Calculated properties

Q: What does HISS give for O-vacancy defect in amorphous InGaZnO4 (N = 168 atoms, sample 8) (remark: a learned potential made the glass; not checked against measurements; corrected for the glass's own relaxation; a lower path may be missing)?
A: The long-range migration barrier from the deepest site (charge +2) is 1.89 eV.